First-principles data

* an O vacancy near the interface of amorphous Al2O3 on amorphous SiO2, 1.2 Å into the amorphous Al2O3 from interface 2, at a site bonded to 2 Al: r2SCAN (remark: one site in one model; includes a wider rearrangement of the stack; not converged with the cell's size; a lower structure may be missing; the same calculation in HSE06 missed its lab check) transition level above valence band of amorphous Al2O3 (+2/0) 1.84 eV